Computed values

| formula | case | functional | remark | ionization energy [eV] |
|---|---|---|---|---|
| W2S3Se | sheet | DFT-PBEsol | doubtful | 5.4 |